Ba7CaNb4V4O24 in Cm (element: Ca) was studied in harmonic phonons (r²SCAN+U, with PBEsol+U's Born charges), where its square root of the one-axis MSD of calcium atoms at 0 K calculated with r²SCAN+U equals 0.0856 angstrom and its square root of the one-axis MSD of calcium atoms at 298 K calculated with r²SCAN+U equals 0.254 angstrom.